- LaYScAlO6 (space group R3), +1.6% biaxial strain in the (0001) plane: DFT (PBEsol) softest optical mode frequency at q = 0 (negative if unstable) 116.3 cm⁻¹, mean clamped-ion dielectric constant 4.721, zero-frequency electronic refractive index (directional average) 2.173, refractive index difference n_e − n_o -0.111
- Pb4H8N2S2 (space group C2/c): rVV10 softest optical mode frequency at q = 0 (negative if unstable) 21.68 cm⁻¹
- MnAl6Ga2 (space group P-62m): MACE-MPA-0 (machine-learned potential) softest optical mode frequency at q = 0 (negative if unstable) 91.38 cm⁻¹
- MoWIr6Ge8 (space group R3): MACE-MPA-0 (machine-learned potential) softest optical mode frequency at q = 0 (negative if unstable) 32.78 cm⁻¹
- LiYbMn2P2 (space group P-3m1): DFT (PBEsol) (remark: not the ground state; doubtful) softest optical mode frequency at q = 0 (negative if unstable) 126.8 cm⁻¹
- CrMoN2 (space group P4/mmm): MACE-MPA-0 (machine-learned potential) softest optical mode frequency at q = 0 (negative if unstable) -167.3 cm⁻¹
- CsNa2As (space group Fm-3m): DFT-LDA softest optical mode frequency at q = 0 (negative if unstable) 66.04 cm⁻¹
- Co2Mn (space group I4/mcm): MACE-MPA-0 (machine-learned potential) softest optical mode frequency at q = 0 (negative if unstable) 111.3 cm⁻¹
- FeCu4CoAl6 (space group Amm2): PET-OMat-S (machine-learned potential) softest optical mode frequency at q = 0 (negative if unstable) 56.96 cm⁻¹
- Ta7Pd (space group Pm-3): DFT (PBEsol) softest optical mode frequency at q = 0 (negative if unstable) 92.68 cm⁻¹
- NaLiCa2Br6 (space group R3): PET-OMat-S (machine-learned potential) softest optical mode frequency at q = 0 (negative if unstable) 49.66 cm⁻¹
- CaNiPH (space group P6_3mc): MACE-MPA-0 (machine-learned potential) softest optical mode frequency at q = 0 (negative if unstable) 74.78 cm⁻¹